First-principles data

With rev-vdW-DF2, we obtain for subsurface interstitial O under the Si/Ti-terminated TiSi(210) surface (axes b < c < a, the most weakly bound atom of an adsorbed layer of 10.3 O atoms/nm² (10 per cell), with the others left on the surface, most stable site 2.15 to 4.3 Å deep) a largest O-induced displacement of a host atom (all O atoms in the cell combined) of 0.47 Å and a lattice distortion energy of the host per cell, induced by all O atoms together of 3.48 eV.
Calculations on the C adatom on the Al-terminated NiAl(100) surface (1.5 C atoms/nm², most stable site) with rev-vdW-DF2 yield a largest atomic displacement in the host lattice of 0.24 Å and a deformation energy E$_{def}$ of the host lattice of 0.17 eV.
Calculations on F absorbed interstitially just under the (10$\bar{1}$1) surface of Ru (1.5 F atoms/nm², most stable site up to 2.15 Å deep) with rev-vdW-DF2 yield a largest atomic displacement in the host lattice of 0.35 Å and a deformation energy E$_{def}$ of the host lattice of 2.65 eV.
Calculations on the F adatom on the Al-terminated RuAl(100) surface (the most weakly bound atom of an adsorbed layer of 9.8 F atoms/nm² (7 per cell), with the others left on the surface, most stable site) with rev-vdW-DF2 yield a largest F-induced displacement of a host atom (all F atoms in the cell combined) of 0.80 Å and a lattice distortion energy of the host per cell, induced by all F atoms together of 2.35 eV.